SrAgAl [P-62m], on the lattice of SrAgIn
functional: HSE12s
calculated electronic band gap: 0.00 eV

CoIn2 [Fm-3m]
functional: DFT-PBEsol
N(E) within ~0.2 eV of EF: 0.783 states/eV per atom
mean Fermi speed: 5.256 10⁵ m/s
polycrystalline shear modulus in the Voigt-Reuss-Hill approximation: 40.06 GPa
Young's modulus E in the Hill approximation: 105.9 GPa
elastic constant C11: 161.6 GPa
elastic constant C12: 67.63 GPa

MoVSe4 [Cm]
functional: optB88-vdW
remark: doubtful: it includes the strain energy of another functional's geometry
E_f: -0.65 eV atom⁻¹

Cr3NbZr2N6 [P3m1]
functional: PET-OMat-S (machine-learned potential)
bulk modulus: 209 GPa

Al2InMg2 [P2/m]
functional: DFT-PBEsol
mass density: 3.584 g cm⁻³
average nearest-neighbor distance: 2.832 Å
unit-cell edge length a: 4.456 Å
unit cell dimension b: 3.124 Å
length of lattice vector c: 7.561 Å
β (conventional cell): 106.9 °

Bi2Ge2O7 [Fd-3m], +1.2% uniaxial strain along [001]
functional: DFT-HSE06
calculated electronic band gap: 3.79 eV

RbIBr6 [R-3m]
functional: DFT-PBEsol
minimum optical phonon frequency ω_min at the Γ point (imaginary modes negative): -39.94 1/cm
onset of the high-absorption region (α ≥ 10/μm): 0.690 eV
589 nm refractive index: 1.097
193 nm refractive index: 1.930
extinction coefficient at 193 nm: 0.205

Ag2BaSiO3Se [Cmm2]
functional: DFT-PBEsol
remark: doubtful: the gap is so narrow that the bands may be inverted
hole conductivity effective mass (directional harmonic mean): 1.243 m_0

Ge7C [P-43m]
functional: MACE-MPA-0 (machine-learned potential)
polycrystalline shear modulus in the Voigt-Reuss-Hill approximation: 29.01 GPa
Young's modulus E in the Hill approximation: 77.48 GPa
elastic constant C11: 104.8 GPa
elastic constant C12: 65.23 GPa
elastic constant C44: 37.51 GPa
Poisson's ratio from the Hill-averaged bulk and shear moduli: 0.335

Mn4GaSn3 [R3]
functional: DFT-r2SCAN
calculated electronic band gap: 0.00 eV

CdPb4Te5 [I4/mmm]
functional: DFT-r2SCAN
unit-cell edge length a: 4.582 Å
length of lattice vector c: 32.05 Å
mass density: 7.794 g cm⁻³
average nearest-neighbor distance: 3.128 Å

Ag3NO3Se [R3c], +1.5% uniaxial strain along [1-100]
functional: M06-SX
calculated direct gap Eg,dir: 2.345 eV